trigonal TiCu2P2 in #164, (0001) slab by learned potential, on a structure that it relaxed and DFT didn't -> adsorption energy of H by a learned potential, which relaxed the structure 0.49 eV, adsorption energy of OH by a learned potential, which relaxed the structure 0.79 eV, adsorption energy of H less that of OH by a learned potential, which relaxed the structure -0.30 eV
RhGa3 in Cmcm, (010) surface by learned potential, on a structure that it relaxed and DFT didn't -> adsorption energy of H by a learned potential, which relaxed the structure -0.25 eV, adsorption energy of O by a learned potential, which relaxed the structure 0.09 eV, adsorption energy of H less that of O by a learned potential, which relaxed the structure -0.33 eV
Ni3GaTe2 in P63/mmc, (0001) surface by PET-MAD, on a structure that it relaxed and DFT didn't -> adsorption energy of H by a learned potential, which relaxed the structure 0.50 eV, adsorption energy of CH3 by a learned potential, which relaxed the structure 1.49 eV, adsorption energy of H less that of CH3 by a learned potential, which relaxed the structure -0.99 eV
tetragonal GdTiAs in #139, (101) slab by learned potential, on a structure that it relaxed and DFT didn't -> adsorption energy of H by a learned potential, which relaxed the structure -1.10 eV, adsorption energy of N by a learned potential, which relaxed the structure -2.87 eV, adsorption energy of H less that of N by a learned potential, which relaxed the structure 1.76 eV
orthorhombic titanium diphosphide (TiP2) in #62, (210) slab by learned potential, on a structure that it relaxed and DFT didn't -> adsorption energy of H by a learned potential, which relaxed the structure 0.04 eV, adsorption energy of OH by a learned potential, which relaxed the structure -0.90 eV, adsorption energy of H less that of OH by a learned potential, which relaxed the structure 0.95 eV
ZrIn2 in I41/amd, (116) surface by learned potential, on a structure that it relaxed and DFT didn't -> adsorption energy of H by a learned potential, which relaxed the structure -0.61 eV, adsorption energy of N by a learned potential, which relaxed the structure -1.42 eV, adsorption energy of H less that of N by a learned potential, which relaxed the structure 0.81 eV
tetragonal Hf2CuSb3 in #115, (001) slab by learned potential, on a structure that it relaxed and DFT didn't -> adsorption energy of H by a learned potential, which relaxed the structure -0.10 eV, adsorption energy of OH by a learned potential, which relaxed the structure -0.28 eV, adsorption energy of H less that of OH by a learned potential, which relaxed the structure 0.19 eV
orthorhombic CoNi3B4 in #38, (211) slab by learned potential, on a structure that it relaxed and DFT didn't -> adsorption energy of H by a learned potential, which relaxed the structure -0.39 eV, adsorption energy of OH by a learned potential, which relaxed the structure -0.80 eV, adsorption energy of H less that of OH by a learned potential, which relaxed the structure 0.41 eV
hexagonal dihafnium sulfide (Hf2S) in #194, (0001) slab by PET-MAD, on a structure that it relaxed and DFT didn't -> adsorption energy of H by a learned potential, which relaxed the structure -1.14 eV
orthorhombic TmNi2In in #51, (001) slab by learned potential, on a structure that it relaxed and DFT didn't -> adsorption energy of H by a learned potential, which relaxed the structure -0.30 eV, adsorption energy of N by a learned potential, which relaxed the structure -0.50 eV, adsorption energy of H less that of N by a learned potential, which relaxed the structure 0.20 eV
tetragonal Ni3RhAs2 in #99, (111) slab by learned potential, on a structure that it relaxed and DFT didn't -> adsorption energy of H by a learned potential, which relaxed the structure -0.50 eV, adsorption energy of CH3 by a learned potential, which relaxed the structure 0.65 eV, adsorption energy of H less that of CH3 by a learned potential, which relaxed the structure -1.15 eV
orthorhombic NbRuP in #62, (210) slab by learned potential, on a structure that it relaxed and DFT didn't -> adsorption energy of H by a learned potential, which relaxed the structure -0.86 eV, adsorption energy of N by a learned potential, which relaxed the structure -0.51 eV, adsorption energy of H less that of N by a learned potential, which relaxed the structure -0.35 eV
tetragonal CeFeCoGe2 in #119, (001) slab by learned potential, on a structure that it relaxed and DFT didn't -> adsorption energy of H by a learned potential, which relaxed the structure -0.16 eV, adsorption energy of N by a learned potential, which relaxed the structure -0.54 eV, adsorption energy of H less that of N by a learned potential, which relaxed the structure 0.38 eV
hexagonal Re2C in #194, (10-10) slab by PET-MAD, on a structure that it relaxed and DFT didn't -> adsorption energy of H by a learned potential, which relaxed the structure -0.86 eV, adsorption energy of N by a learned potential, which relaxed the structure -1.35 eV, adsorption energy of H less that of N by a learned potential, which relaxed the structure 0.50 eV
NdNiC2 in Amm2, (100) surface by PET-MAD, on a structure that it relaxed and DFT didn't -> adsorption energy of H by a learned potential, which relaxed the structure -1.02 eV, adsorption energy of C by a learned potential, which relaxed the structure 1.92 eV, adsorption energy of CH3 by a learned potential, which relaxed the structure -0.84 eV
Cu2MnIn in Fm-3m, (210) surface by learned potential, on a structure that it relaxed and DFT didn't -> adsorption energy of H by a learned potential, which relaxed the structure -0.35 eV
orthorhombic zirconium ruthenium phosphide, (210) slab by learned potential, on a structure that it relaxed and DFT didn't -> adsorption energy of H by a learned potential, which relaxed the structure -0.87 eV, adsorption energy of N by a learned potential, which relaxed the structure -0.58 eV, adsorption energy of H less that of N by a learned potential, which relaxed the structure -0.29 eV
B2 CoGa in Pm-3m, (210) surface by learned potential, on a structure that it relaxed and DFT didn't -> adsorption energy of H by a learned potential, which relaxed the structure -0.58 eV, adsorption energy of CH3 by a learned potential, which relaxed the structure 0.26 eV, adsorption energy of H less that of CH3 by a learned potential, which relaxed the structure -0.84 eV
hexagonal PrPtP in #194, (0001) slab by learned potential, on a structure that it relaxed and DFT didn't -> adsorption energy of H by a learned potential, which relaxed the structure -0.88 eV, adsorption energy of CH3 by a learned potential, which relaxed the structure -0.30 eV, adsorption energy of H less that of CH3 by a learned potential, which relaxed the structure -0.58 eV
orthorhombic Zr3Cu4Si4 in #71, (121) slab by learned potential, on a structure that it relaxed and DFT didn't -> adsorption energy of H by a learned potential, which relaxed the structure -0.48 eV
hexagonal ErPtIn in #189, (11-21) slab by learned potential, on a structure that it relaxed and DFT didn't -> adsorption energy of H by a learned potential, which relaxed the structure -0.52 eV, adsorption energy of CH3 by a learned potential, which relaxed the structure 0.33 eV, adsorption energy of H less that of CH3 by a learned potential, which relaxed the structure -0.85 eV
tetragonal Nd2NiSb2 in #115, (001) slab by learned potential, on a structure that it relaxed and DFT didn't -> adsorption energy of H by a learned potential, which relaxed the structure 0.67 eV, adsorption energy of CH3 by a learned potential, which relaxed the structure 1.41 eV, adsorption energy of H less that of CH3 by a learned potential, which relaxed the structure -0.74 eV
tetragonal AcCoSb2 in #129, (001) slab by PET-MAD, on a structure that it relaxed and DFT didn't -> adsorption energy of H by a learned potential, which relaxed the structure -0.16 eV, adsorption energy of CO by a learned potential, which relaxed the structure -0.84 eV, adsorption energy of H less that of CO by a learned potential, which relaxed the structure 0.68 eV
Ni3Zn2Ge2 in R-3m, (0001) surface by PET-MAD, on a structure that it relaxed and DFT didn't -> adsorption energy of H by a learned potential, which relaxed the structure -0.13 eV, adsorption energy of CH3 by a learned potential, which relaxed the structure 0.36 eV, adsorption energy of H less that of CH3 by a learned potential, which relaxed the structure -0.49 eV